Calculated properties

A surface Ni atom (bonded to 6 Al and 4 Ni, and to Mg of the adsorbate; 0.1 Å below the adsorbate-free surface's top heavy atom; one of 2 alike) beside adsorbed MgCp2 (with a ligand detached from its metal) on pristine NiAl(110) (coverage 1.08 per nm²) was studied in r²SCAN+rVV10 (remark: partly dissociated, with a bond stretched by over 18%), where its shortest bond length Ni-Al equals 2.40 Å, its longest bond length Ni-Al equals 2.50 Å, its shortest bond length Ni-Ni equals 2.75 Å, its longest bond length Ni-Ni equals 2.92 Å and its bond length Ni-Mg (to the adsorbate) equals 2.87 Å.